DFT results

| compound | case | functional | remark | result |
|---|---|---|---|---|
| non-crystalline Ga<sub>2</sub>O<sub>3</sub> | O atom (bonded to 3 Ga; 2.67 Å from the defect) at an O vacancy holding one H (charge +1; as H on metal; the missing O was bonded to 4 Ga; nearest metals Ga at 1.8 Å, Ga at 2.1 Å, Ga at 2.2 Å, Ga at 2.3 Å and Ga at 3.4 Å) | LAK on r2SCAN geometries | such values missed their lab check; a learned potential made the glass | electric quadrupole coupling constant C_Q of the O-17 nucleus 4.14 MHz |
| amorphous InGaZnO4 (cooled at 3 K/ps) | O atom (bonded to 2 In and 1 Zn; 3.56 Å from the defect) at an O vacancy holding one H (charge -1; as H on metal; the missing O was bonded to 1 In, 1 Ga and 2 Zn; nearest metals Ga at 1.2 Å, Ga at 1.7 Å, Ga at 2.8 Å, Zn at 3.0 Å and In at 3.3 Å) | HSE06 on r2SCAN geometries | such values missed their lab check; a learned potential made the glass; it may ionize in a larger cell; metals trap two of the electrons, and in HSE06 such forms are almost never as stable as charge +1 | electric quadrupole coupling constant C_Q of the O-17 nucleus 4.77 MHz |
| amorphous indium zinc oxide with an atomic In:Zn ratio of 1:2 | O atom (bonded to 2 In and 2 Zn; 2.80 Å from the defect) at an O vacancy (charge +2; the missing O was bonded to 4 In; nearest metals In at 2.4 Å, In at 2.4 Å, In at 2.5 Å, In at 2.7 Å and Zn at 3.0 Å) | HSE06 on r2SCAN geometries | such values missed their lab check; a learned potential made the glass; the structure isn't a minimum in HSE06 | electric quadrupole coupling constant C_Q of the O-17 nucleus 3.07 MHz |
| amorphous In-Ga-Zn oxide (In:Ga:Zn = 1:3:6) | O atom (bonded to 1 Ga and 3 Zn; 3.62 Å from the defect) at interstitial H (charge -1; as H on metal; nearest metals Zn at 1.6 Å, Zn at 1.7 Å, Zn at 2.7 Å, Zn at 3.0 Å and Zn at 3.0 Å) | LAK on r2SCAN geometries | such values missed their lab check; a learned potential made the glass; usually not the lowest form at this charge | electric quadrupole coupling constant C_Q of the O-17 nucleus -2.97 MHz |
| amorphous In-Ga-Zn-O (In:Ga:Zn = 1:2:1) | O atom (bonded to 2 In and 2 Zn; 3.38 Å from the defect) at an O vacancy holding one H (charge -1; as H on metal; the missing O was bonded to 1 In, 2 Ga and 1 Zn; nearest metals Ga at 1.8 Å, In at 2.0 Å, In at 2.2 Å, Zn at 2.5 Å and In at 3.2 Å) | LAK on r2SCAN geometries | such values missed their lab check; a learned potential made the glass; the structure isn't a minimum in HSE06; metals trap two of the electrons, and in HSE06 such forms are almost never as stable as charge +1; the sign means little, as η is near 1 | electric quadrupole coupling constant C_Q of the O-17 nucleus -1.67 MHz |
| amorphous indium gallium oxide with an atomic In:Ga ratio of 3:1 | O atom (bonded to 3 In and 1 Ga; 3.08 Å from the defect) at an O vacancy (charge 0; the missing O was bonded to 1 In and 2 Ga; nearest metals Ga at 1.5 Å, In at 1.9 Å, Ga at 2.4 Å, Ga at 2.7 Å and Ga at 3.5 Å) | HSE06 on r2SCAN geometries | such values missed their lab check; a learned potential made the glass | electric quadrupole coupling constant C_Q of the O-17 nucleus 2.82 MHz |
| amorphous In-Ga-Zn-O (In:Ga:Zn = 2:1:3) | O atom (neighbours Ga at 1.81 Å (which has 3 O), Ga at 1.88 Å (5 O), In at 2.12 Å (5 O); 2.1 Å from the defect) at an O vacancy holding one H (charge -1; as H on metal; the missing O was bonded to 1 In, 2 Ga and 1 Zn; nearest metals Ga at 1.3 Å, In at 1.7 Å, Zn at 2.7 Å, Ga at 3.1 Å and Zn at 3.3 Å) | LAK on r2SCAN geometries | such values missed their lab check; a learned potential made the glass; metals trap two of the electrons, and in HSE06 such forms are almost never as stable as charge +1 | electric quadrupole coupling constant C_Q of the O-17 nucleus 4.77 MHz; asymmetry parameter of the nuclear quadrupole interaction 0.26 |
| amorphous In-Ga-Zn oxide (In:Ga:Zn = 2:1:1) | O atom (bonded to 1 Ga and 3 Zn; 3.64 Å from the defect) at an O vacancy (charge 0; the missing O was bonded to 1 In, 1 Ga and 1 Zn; nearest metals Zn at 1.5 Å, Ga at 1.7 Å, In at 2.1 Å, Ga at 2.9 Å and Zn at 3.5 Å) | HSE06 on r2SCAN geometries | such values missed their lab check; a learned potential made the glass | electric quadrupole coupling constant C_Q of the O-17 nucleus 3.90 MHz |
| amorphous In-Ga-Zn-O (In:Ga:Zn = 3:1:1) | O atom (bonded to 2 In and 1 Ga at 1.90 to 2.13 Å), melt-quench model no. 2, without defects | HSE06 on r2SCAN geometries | such values missed their lab check; a learned potential made the glass | electric quadrupole coupling constant C_Q of the O-17 nucleus 6.12 MHz |
| amorphous In-Ga-Zn-O (In:Ga:Zn = 5:1:6) | O atom (bonded to 2 In, 1 Ga and 1 Zn; to 1 In, 1 Ga and 1 Zn without the defect; 2.81 Å from the defect) at an O vacancy (charge 0; the missing O was bonded to 1 In, 1 Ga and 1 Zn; nearest metals Ga at 1.5 Å, Zn at 1.7 Å, In at 2.4 Å, Zn at 3.2 Å and In at 3.7 Å) | HSE06 on r2SCAN geometries | such values missed their lab check; a learned potential made the glass | electric quadrupole coupling constant C_Q of the O-17 nucleus -3.40 MHz |
| amorphous In-Ga-Zn-O (In:Ga:Zn = 1:3:2) | O atom (bonded to 2 Ga and 1 Zn; 2.95 Å from the defect) at an O vacancy holding one H (charge -1; as H on metal; the missing O was bonded to 1 In, 1 Ga and 1 Zn; nearest metals Zn at 1.8 Å, In at 2.3 Å, Ga at 2.8 Å, Zn at 3.2 Å and Ga at 3.5 Å) | r2SCAN | such values missed their lab check; a learned potential made the glass; metals trap two of the electrons, and in HSE06 such forms are almost never as stable as charge +1; includes a lasting rearrangement of the glass; the sign means little, as η is near 1 | electric quadrupole coupling constant C_Q of the O-17 nucleus 5.33 MHz; asymmetry parameter of the nuclear quadrupole interaction 0.96 |
| amorphous indium gallium oxide with an atomic In:Ga ratio of 1:2 | O atom (bonded to 3 Ga at 1.85 to 1.98 Å), melt-quench model no. 2, without defects | HSE06 on r2SCAN geometries | such values missed their lab check; a learned potential made the glass | electric quadrupole coupling constant C_Q of the O-17 nucleus 6.74 MHz |